* MoF6 on amorphous Si3N4 bearing NH2 and NH at 4.3 and 4.3 per nm², respectively, adsorbed without dissociation, 0.86/nm²: r2SCAN+rVV10 (remark: the gap nearly closes, so it's sensitive to the cell and method; one small patch, and a learned potential made the glass; the surface is metastable, as it has a lower form; at best metastable, as a reacted form is lower in r2SCAN+rVV10) shortest bond from adsorbate Mo to surface N 2.32 Å, shortest hydrogen bond (N-H···F, from the surface's H to the acceptor) 2.12 Å, largest change in Mo-F bond length on adsorption 0.046 Å
* Mo(CO)2 adsorbed on the Mo/N-terminated (001) surface of β-Mo2N: rev-vdW-DF2 (remark: the surface itself rearranges) shortest bond from adsorbate Mo to surface N 1.91 Å, shortest bond from adsorbate Mo to surface Mo 2.49 Å, shortest bond from adsorbate C to surface Mo 2.15 Å, shortest bond from adsorbate O to surface Mo 2.19 Å, longest Mo-C bond length within the adsorbate 2.55 Å, Mo-O bond length within the adsorbate 2.02 Å